polar Pca2₁ phase of ZrO2 with 6.25 cat.% Ga and compensating vacancies on 1.56% of O sites, one Zr30Ga2O63 quasi-random supercell as a single-domain (001) film, equibiaxial strain of -1%, Voigt axes set with 1 on the long axis and 3 on the polarization vector counted from the fluorite structure by DFT (LDA) (remark: not checked against measurements) -> e33 -1.00 C/m², e31 0.12 C/m², e32 -1.70 C/m², e15 0.06 C/m², e24 1.15 C/m²
removal of one fluorine atom from an isolated SiOF2 molecule to leave SiOF by ωB97M-V//ωB97X-D3(BJ) (remark: not checked against measurements) -> BDE at 0 K 6.16 eV
gaseous TiO(OH), name: hydroxooxotitanium by PBE0-D3(BJ)//ωB97X-D3(BJ) (remark: not checked against measurements; a ground state's spin is unsure) -> adiabatic electron affinity Eea 1.17 eV
amorphous SiO2 with 4.1 Si-CH3 per nm², one impact of a neutral 25 eV Ar atom, incident along the normal, aimed at a point 0.1 Å from the highest Si atom, on a line that passes 1.28 Å from H 1.7 Å above the top and 1.40 Å from C 0.8 Å above the top, slab at 0 K, depths below the host's highest atom, negative above it by r²SCAN molecular dynamics (remark: one trajectory, not a mean; a learned potential made the glass) -> distance of the incident particle from the nearest target atom 1.2 fs into the simulation 2.99 Å, distance of the incident particle from the nearest target atom 7.1 fs into the simulation 2.42 Å, distance of the incident particle from the nearest target atom 13 fs into the simulation 1.97 Å, distance of the incident particle from the nearest target atom 19.1 fs into the simulation 1.87 Å, distance of the incident particle from the nearest target atom 25.5 fs into the simulation 2.06 Å, distance of the incident particle from the nearest target atom 34.3 fs into the simulation 1.66 Å
CuAl2 (I4/mcm), O migration by the interstitial mechanism, in the fastest direction, along [001] by r²SCAN + harmonic transition-state theory (remark: not checked against measurements) -> base-10 logarithm of the diffusivity D (m²/s) at 100 °C -24.6, base-10 logarithm of the diffusivity D (m²/s) at 400 °C -16.3, base-10 logarithm of the diffusivity D (m²/s) at 800 °C -12.5, Arrhenius activation energy Ea of diffusion at 400 °C 1.38 eV, common logarithm of the diffusion frequency factor D₀ in m²/s at 400 °C -6.0
C (Fd-3m), Ti on C's site by r²SCAN with HSE06 band edges (remark: this method missed its lab check on levels) -> E_ZPL (hole capture, initial charge -1) 4.24 eV, relaxation energy for hole capture in charge state -1 0.17 eV, average phonon energy ⟨ħω⟩ for hole trapping at a defect of charge -1 48 meV, ΔEb (classical, nonradiative hole capture, q = -1) 24.04 eV, emission bandwidth at room temperature for hole capture by a center of charge -1 0.25 eV
clean (0001) facet of Ru, inhibitor layer of N,N-dimethylaniline (bound by PhNMe2 → C8H10N* + ½ H2), 1.57 nm² periodic slab model by r²SCAN+rVV10 (remark: this method missed its lab check on layers' densities and losses) -> coverage-dependent reaction energy per added molecule (0 to 0.6 molecules per nm²) -3.36 eV, coverage-dependent reaction energy per added molecule (0.6 to 1.3 molecules per nm²) -2.82 eV, coverage-dependent reaction energy per added molecule (1.3 to 1.9 molecules per nm²) -1.74 eV, coverage-dependent reaction energy per added molecule (1.9 to 2.5 molecules per nm²) 0.65 eV
GaN(0001) with a full mixed monolayer on the first-layer Ga atoms (75% OH, 25% H2O), band of the O-H stretch of hydrogen-bonded OH2 bonded to Ga (the 4th highest in wavenumber of 5 such; 2 modes per cell), slab model with a cell area of 1.0 nm² by r²SCAN+rVV10 (remark: the slab has an unscreened polarization field) -> min. harmonic freq. in the band 2786 cm⁻¹, max. harmonic freq. in the band 2796 cm⁻¹
β-trisilicon tetranitride, nitrogen on the silicon site (NSi), charge -1, atom: N with 2 Si at 1.62 to 1.63 Å, 1.8 Å from the defect by r²SCAN ΔSCF (remark: such values missed their lab check) -> ΔEB(N 1s) relative to the same site in the perfect lattice -3.02 eV, N 1s core-level binding energy shift relative to the average over N sites in the perfect crystal -3.33 eV, N 1s BE shift due to initial-state effects, relative to the same lattice site in the pristine bulk -2.76 eV, screening contribution to the N 1s binding-energy shift with respect to the corresponding site in the pristine crystal -0.26 eV
zero-bias junction of w-Al0.67Sc0.33N(0001) with Al-terminated IrAl(001) on both sides, 8 cation planes thick, ordered alloy with zigzag chains of the rarer cation, CsCl-type IrAl strained to fit the film, abrupt single-domain model, planes counted from the interface that the polarization points away from by r²SCAN+rVV10 (remark: not checked against measurements; the electrode is strained by up to 5.7%) -> mean Bader charge per cation in cation plane 1 2.20 e, mean Bader charge per cation in cation plane 2 2.22 e, mean Bader charge per cation in cation plane 3 2.23 e, mean Bader charge per cation in cation plane 4 2.23 e, mean Bader charge per cation in cation plane 5 2.23 e, mean Bader charge per cation in cation plane 6 2.22 e
clean CoSi2(111) with the surface stacking sequence Si/Co/Si, surface Co atom (bonded to 7 Si, and to B of the adsorbate; 0.6 Å below the adsorbate-free surface's top heavy atom) beside intact adsorbed BCl3, surface concentration Γ = 0.91 nm⁻² by PBEsol ΔSCF on r²SCAN+rVV10 geometries (remark: its lab check passed, but had no case like this; its calibration, in a metal, may not carry over; at best metastable, as a reacted form is lower) -> EB(Co 2p3/2) (EF = 0, calibrated to one experimental line) 778.93 eV
(NH2 + H)/AlN(10-10) (one Al-NH2 bond per top Al, one N-H bond per top N), Al atom (in C2H7AlN; bonded to N and C, and to 2 N of the surface) of the adsorbed product of the step N-AlEt2* + NH3 → N-AlEt(NH2)* + C2H6 (earlier: AlEt3 monomer binds at N-H and loses Et as C2H6), surface concentration Γ = 1.08 nm⁻² by PBEsol ΔSCF on r²SCAN+rVV10 geometries (remark: its lab check passed, but had no case like this; the product may have lower forms) -> EB(Al 2p3/2) − EB(substrate Al 2p3/2) -0.15 eV
orthorhombic Pca2_1 Hf0.5Zr0.5O2 with Gd and Ce on 12.5% and 6.25% of the cation sites and compensating V_O on 3.12% of the O sites, unstressed, one Hf13Zr13Gd4Ce2O62 special quasi-random structure, single-domain, long axis labelled 1, positive 3 along the polarization relative to the fluorite parent phase by r²SCAN+rVV10 (remark: not checked against measurements; the polar phase is strongly distorted; a more distorted form of the stress-free polar phase is lower) -> piezoelectric strain coefficient d31 10.2 pm/V, piezoelectric strain coefficient d32 -0.6 pm/V, piezoelectric strain coefficient d15 1.7 pm/V, piezoelectric strain coefficient d24 17.9 pm/V
Mn-decorated Σ3(111)/[1-10] coherent twin GB in fcc-Cu, substitutional solute on the Cu site, 3.01 atoms nm⁻² by LDA + Landauer transport (remark: the same calculation in r2SCAN missed its lab check on pure metals' clean boundaries; the solute hardly binds there; the solute's site lies off the boundary plane; what a magnetic solute adds depends strongly on the functional; may not be converged) -> specific resistance of the spin-up channel 0.136 fΩ m², spin-down RA product 0.744 fΩ m²
MgO (Fm-3m), B on Mg's site next to B on Mg's site, in its lowest form at each charge by hybrid DFT (HSE06) (remark: not checked against measurements) -> Ω_rel at q = 0 2.9 Å^3, minimum dE_f/dε over defect orientations for biaxial tensile strain in the (001) plane, charge state 0 -49 meV/%, upper bound over defect orientations of the formation energy change per unit tensile biaxial strain in the (001) plane, defect charge 0 -38 meV/%, strain sensitivity of the defect formation energy under [110] uniaxial tensile stress, signed minimum over orientations (q = 0) -120 meV/%, highest slope of formation energy vs. tensile strain among defect orientations, uniaxial stress along [110], charge 0 84 meV/%
an O vacancy near the interface of amorphous ZrO2 on amorphous Al2O3, 5.4 Å into the amorphous ZrO2 from interface 1, at a site bonded to 3 Zr by TASK (remark: one site in one model; a metastable level in HSE06; the same calculation in HSE06 missed its lab check) -> +1/0 CTL referenced to the VBM of amorphous ZrO2 3.67 eV